1. amorphous In-Ga-Zn oxide (In:Ga:Zn = 2:1:1), O atom (of those within 4 Å) whose 1s level changes most at an O vacancy holding two H (charge 0): LAK on r2SCAN geometries (remark: such values missed their lab check; a learned potential made the glass; some sites include a lasting rearrangement of the glass) ¹⁷O NMR quadrupolar coupling magnitude abs(C_Q), averaged over 8 sites 2.52 MHz, smallest absolute ¹⁷O quadrupole coupling constant C_Q among 8 sites 1.43 MHz, greatest magnitude of C_Q = e²qQ/h for ¹⁷O among 8 sites 4.20 MHz, site-to-site variation in the absolute ¹⁷O quadrupole coupling constant C_Q (1σ, 8 sites) 0.92 MHz
2. amorphous In-Ga-Zn oxide (In:Ga:Zn = 2:3:1), hydroxyl's O at interstitial H (charge -1; with two electrons trapped on metals): LAK on r2SCAN geometries (remark: such values missed their lab check; a learned potential made the glass; some sites may ionize in a larger cell; some sites aren't minima in HSE06; some sites include a lasting rearrangement of the glass; most sites are probably less stable than at charge +1) ¹⁷O NMR quadrupolar coupling magnitude abs(C_Q), averaged over 34 sites 5.69 MHz, smallest absolute ¹⁷O quadrupole coupling constant C_Q among 34 sites 3.80 MHz, greatest magnitude of C_Q = e²qQ/h for ¹⁷O among 34 sites 7.83 MHz, site-to-site variation in the absolute ¹⁷O quadrupole coupling constant C_Q (1σ, 34 sites) 0.86 MHz, size of the quadrupole coupling C_Q of ¹⁷O, mean over the 3 sites where it's bonded to 2 Ga 6.04 MHz, site-averaged magnitude of C_Q for ¹⁷O coordinated to 2 In and 1 Ga (6 sites) 5.60 MHz
3. In₂O₃ in the amorphous state, O atom (of those within 4 Å) whose 1s level changes most at an O vacancy holding one H (charge +1): r2SCAN (remark: such values missed their lab check; a learned potential made the glass; some sites include a lasting rearrangement of the glass) ¹⁷O NMR quadrupolar coupling magnitude abs(C_Q), averaged over 21 sites 3.49 MHz, smallest absolute ¹⁷O quadrupole coupling constant C_Q among 21 sites 1.10 MHz, greatest magnitude of C_Q = e²qQ/h for ¹⁷O among 21 sites 5.99 MHz, site-to-site variation in the absolute ¹⁷O quadrupole coupling constant C_Q (1σ, 21 sites) 1.58 MHz, size of the quadrupole coupling C_Q of ¹⁷O, mean over the 10 sites where it's bonded to 3 In 4.96 MHz, size of the quadrupole coupling C_Q of ¹⁷O, mean over the 11 sites where it's bonded to 4 In 2.16 MHz
4. a-InGaZnO (In:Ga:Zn = 3:1:2), hydroxyl's O at interstitial H (charge +1): HSE06 on r2SCAN geometries (remark: such values missed their lab check; a learned potential made the glass; some sites aren't minima in HSE06; some sites include a lasting rearrangement of the glass) ¹⁷O NMR quadrupolar coupling magnitude abs(C_Q), averaged over 29 sites 5.46 MHz, smallest absolute ¹⁷O quadrupole coupling constant C_Q among 29 sites 2.39 MHz, greatest magnitude of C_Q = e²qQ/h for ¹⁷O among 29 sites 6.93 MHz, site-to-site variation in the absolute ¹⁷O quadrupole coupling constant C_Q (1σ, 29 sites) 1.03 MHz, site-averaged magnitude of C_Q for ¹⁷O coordinated to 2 In and 1 Zn (9 sites) 5.30 MHz
5. amorphous InGaO_x (In/Ga = 1/2), O atom (of those within 4 Å) whose 1s level changes most at an O vacancy holding one H (charge +1): LAK on r2SCAN geometries (remark: such values missed their lab check; a learned potential made the glass; some sites aren't minima in HSE06; some sites include a lasting rearrangement of the glass) site-averaged magnitude of C_Q for ¹⁷O coordinated to 2 In and 2 Ga (3 sites) 2.31 MHz, site-averaged magnitude of C_Q for ¹⁷O coordinated to 1 In and 2 Ga (11 sites) 4.80 MHz